Q: What does a mean-field microkinetic model on r2SCAN+rVV10//rev-vdW-DF2 (worse than guessing on published processes) give for the thermal ALD process for WSi2 with WF6 as the first precursor and SiH2I2 as the second reactant on Si-terminated tetragonal WSi2(112) (doses: 10 Pa for 2 s then 100 Pa for 10 s, with 5 s purges) (remark: this model missed its lab check; some by-products' volatility is assumed; saturation is unsure, as dense layers rebuild the surface; no growth of WSi2; that may be false, as this functional puts deposition too far uphill)?
A: The net Si growth per cycle (100 °C) is 0.00 atoms/nm², the net W growth per cycle (100 °C) is 0.00 atoms/nm², the net Si growth per cycle (300 °C) is 0.00 atoms/nm² and the net W growth per cycle (300 °C) is 0.014 atoms/nm².

Q: What does a mean-field microkinetic model on optB88-vdW//rev-vdW-DF2 (worse than guessing on published processes) give for thermal ALD of TiSi2 on Si-terminated C54-TiSi2(111) from Ti(N(CH3)2)3Cp, then SiCl4, then H2 (doses: 10 Pa for 2 s then 100 Pa for 10 s then 100 Pa for 10 s, with 5 s purges) (remark: this model missed its lab check; the model has no sink for the precursor's carbon, so any that stays limits growth; saturation is unsure, as dense layers rebuild the surface; no growth of TiSi2, with solid TiN favoured; that may be false, as this functional puts deposition too far uphill; not yet steady)?
A: The net Si growth per cycle (300 °C) is 0.00 atoms/nm² and the net Ti growth per cycle (300 °C) is 0.00 atoms/nm².

Q: What does a mean-field microkinetic model on optB88-vdW//rev-vdW-DF2 (worse than guessing on published processes) give for three-step thermal ALD of TaSi2 with Ta(CH3)3Cl2, SiHCl3 and H2 pulses, in that order, on Si-terminated TaSi2(10-12) (doses: 10 Pa for 2 s then 100 Pa for 10 s then 100 Pa for 10 s, with 5 s purges) (remark: this model missed its lab check; the model has no sink for the precursor's carbon, so any that stays limits growth; some by-products' volatility is assumed; saturation is unsure, as dense layers rebuild the surface; etching; that may be false, as this functional puts deposition too far uphill; etching may be this functional's error)?
A: The net Si growth per cycle (400 °C) is -2.7 atoms/nm² and the net Ta growth per cycle (400 °C) is -1.4 atoms/nm².